Computed values

LAK on r²SCAN geometries gives a Ga atom (bonded to 5 O; 3.64 Å from the defect) at an O vacancy holding two H (charge +2; as one H on metal and a hydroxyl; the missing O was bonded to 2 Ga and 1 Zn; nearest metals Ga at 1.8 Å, Zn at 1.9 Å, Ga at 2.4 Å, In at 2.8 Å and Zn at 3.6 Å) in amorphous InGaZnO4 generated with a cooling rate of 270 K/ps (remark: such values missed their lab check; a learned potential made the glass; includes a lasting rearrangement of the glass; the sign means little, as η is near 1) a ⁷¹Ga quadrupolar coupling constant C_Q of -20.4 MHz.
LAK on r²SCAN geometries gives a Ga atom (bonded to 4 O; 3.33 Å from the defect) at an O vacancy holding one H (charge -1; as H on metal; the missing O was bonded to 2 In and 2 Zn; nearest metals Zn at 2.0 Å, In at 2.3 Å, In at 2.4 Å, Ga at 2.5 Å and Zn at 2.6 Å) in amorphous multicomponent oxide with In, Ga and Zn cations in a mole ratio of 3:1:1 (remark: such values missed their lab check; a learned potential made the glass; it may ionize in a larger cell; metals trap two of the electrons, and in HSE06 such forms are almost never as stable as charge +1) a ⁷¹Ga quadrupolar coupling constant C_Q of -16.2 MHz.
HSE06 on r²SCAN geometries gives a Ga atom (bonded to 4 O; 3.98 Å from the defect) at interstitial H (charge -1; as H on metal; nearest metals Ga at 1.6 Å, Ga at 2.2 Å, Ga at 2.5 Å, Ga at 2.6 Å and Ga at 3.2 Å) in Ga2O3 (amorphous) (remark: such values missed their lab check; a learned potential made the glass; usually not the lowest form at this charge; includes a lasting rearrangement of the glass) a ⁷¹Ga quadrupolar coupling constant C_Q of 26.9 MHz.
HSE06 on r²SCAN geometries gives a Ga atom (bonded to 6 O; to 5 O without the defect; 2.96 Å from the defect) at interstitial H (charge +1; as a hydroxyl; nearest metals In at 2.6 Å, Ga at 2.8 Å, In at 2.8 Å, Ga at 3.0 Å and Ga at 3.0 Å) in amorphous In-Ga oxide (In:Ga = 1:1) (remark: such values missed their lab check; a learned potential made the glass) a ⁷¹Ga quadrupolar coupling constant C_Q of -7.2 MHz.
HSE06 on r²SCAN geometries gives a Ga atom (bonded to 4 O; 3.67 Å from the defect) at an O vacancy (charge 0; the missing O was bonded to 2 Ga and 1 Zn; nearest metals Zn at 1.6 Å, Ga at 1.6 Å, Ga at 1.6 Å, Ga at 3.1 Å and Ga at 3.3 Å) in amorphous multicomponent oxide with In, Ga and Zn cations in a mole ratio of 1:2:1 (remark: such values missed their lab check; a learned potential made the glass; the sign means little, as η is near 1) a ⁷¹Ga quadrupolar coupling constant C_Q of 22.6 MHz.
HSE06 on r²SCAN geometries gives a Ga atom (bonded to 4 O; 3.11 Å from the defect) at an O vacancy (charge +2; the missing O was bonded to 1 In, 1 Ga and 2 Zn; nearest metals Zn at 1.8 Å, In at 2.3 Å, Zn at 2.5 Å, Zn at 3.0 Å and Ga at 3.1 Å) in amorphous multicomponent oxide with In, Ga and Zn cations in a mole ratio of 1:1:2 (remark: such values missed their lab check; a learned potential made the glass; includes a lasting rearrangement of the glass; the sign means little, as η is near 1) a ⁷¹Ga quadrupolar coupling constant C_Q of -20.8 MHz.
LAK on r²SCAN geometries gives a Ga atom (bonded to 4 O at 1.83 to 1.90 Å) (the higher in coupling of 2 such) in amorphous multicomponent oxide with In, Ga and Zn cations in a mole ratio of 4:2:3 (defect-free, quenched sample 3) (remark: such values missed their lab check; a learned potential made the glass; the sign means little, as η is near 1) a ⁷¹Ga quadrupolar coupling constant C_Q of 16.8 MHz.
r2SCAN meta-GGA gives a Ga atom (bonded to 4 O; 3.48 Å from the defect) at interstitial H (charge +1; as a hydroxyl; nearest metals Ga at 2.3 Å, Zn at 2.4 Å, Zn at 2.7 Å, Zn at 2.7 Å and Ga at 3.2 Å) in amorphous multicomponent oxide with In, Ga and Zn cations in a mole ratio of 1:3:2 (remark: such values missed their lab check; a learned potential made the glass; the sign means little, as η is near 1) a ⁷¹Ga quadrupolar coupling constant C_Q of -20.3 MHz and an EFG asymmetry parameter η of 0.95.
r2SCAN meta-GGA gives a Ga atom (bonded to 4 O at 1.80 to 1.90 Å) (the higher in coupling of 2 such) in amorphous multicomponent oxide with In, Ga and Zn cations in a mole ratio of 2:3:1 (defect-free, quenched sample 1) (remark: such values missed their lab check; a learned potential made the glass) a ⁷¹Ga quadrupolar coupling constant C_Q of -17.7 MHz and an EFG asymmetry parameter η of 0.39.
LAK on r²SCAN geometries gives a Ga atom (bonded to 4 O; to 5 O without the defect; 2.44 Å from the defect) at an O vacancy holding one H (charge +1; as H on metal; the missing O was bonded to 1 In and 2 Ga; nearest metals Ga at 1.7 Å, In at 2.2 Å, Ga at 2.4 Å, Ga at 2.7 Å and Ga at 3.5 Å) in amorphous In-Ga-O with In:Ga = 3:1 (remark: such values missed their lab check; a learned potential made the glass) a ⁷¹Ga quadrupolar coupling constant C_Q of -20.1 MHz.
r2SCAN meta-GGA gives a Ga atom (bonded to 4 O; 2.99 Å from the defect) at interstitial H (charge +1; as a hydroxyl; nearest metals In at 2.4 Å, In at 2.8 Å, In at 2.8 Å, In at 2.9 Å and Ga at 3.0 Å) in amorphous multicomponent oxide with In, Ga and Zn cations in a mole ratio of 4:1:1 (remark: such values missed their lab check; a learned potential made the glass) a ⁷¹Ga quadrupolar coupling constant C_Q of -18.1 MHz and an EFG asymmetry parameter η of 0.48.
r2SCAN meta-GGA predicts that a Ga atom (bonded to 4 O; 3.85 Å from the defect) at an O vacancy (charge 0; the missing O was bonded to 3 Ga; nearest metals Ga at 1.5 Å, Ga at 1.7 Å, Ga at 2.7 Å, Zn at 3.1 Å and Zn at 3.2 Å) in amorphous Ga-Zn-O with Ga:Zn = 1:1 (remark: such values missed their lab check; a learned potential made the glass; the sign means little, as η is near 1) has a ⁷¹Ga quadrupolar coupling constant C_Q of 15.0 MHz and an EFG asymmetry parameter η of 0.92.